1. clean monoclinic HfO2(001) surface, Cl atom (bonded to Si; Cl-Si 2.03 Å; one of 2 alike) of intact adsorbed Si2Cl6, adsorption density 0.95 nm⁻²: HSE06 ΔSCF on r2SCAN+rVV10 geometries (remark: not checked against measurements; the surface is metastable, as it has a lower form; at best metastable, as a reacted form is lower) Cl 2p3/2 core-electron binding energy shift (ΔCEBE) relative to Cl bound to Si in an isolated Si2Cl6 molecule -1.56 eV